Simulation summary

PBEsol run on B2NP (Pmc21), (110) face, 5.0 Å film finished: theoretical E_g = 1.96 eV
v2-sregTM run on IrRh (Pmmn) finished: theoretical E_g = 0.00 eV